First-principles data

Q: What does r2SCAN meta-GGA give for the 12 In atoms in amorphous indium zinc oxide with an atomic In:Zn ratio of 1:5 (pristine, quenched model 3) (remark: not checked against measurements; a learned potential made the glass)?
A: The average initial-state In 1s binding energy shift of the 6 atoms coordinated by 5 O, relative to the average over all In atoms is 0.27 eV and the average initial-state In 1s binding energy shift of the 6 atoms coordinated by 6 O, relative to the average over all In atoms is -0.27 eV.